Simulation summary

compound	space group	method	computed least direct gap [eV]
FeReF7	Cm	r²SCAN+U	0.96